Computed values

* zinc-blende GaAs (F-43m), Si on As's site next to Zn on Ga's site, charge -1, spin 1/2, about C3v symmetry, nucleus: As with 4 Ga at 2.45 to 2.46 Å, 8.05 Å from the atom with the most spin, mean of 3 alike: HSE06 (remark: the isotropic part lacks core polarization; in a test radical the isotropic part was over 25% off the all-electron value) isotropic hyperfine coupling to arsenic-75 9.02 MHz, ⁷⁵As anisotropic hyperfine constant b (A∥ = a + 2b) 4.75 MHz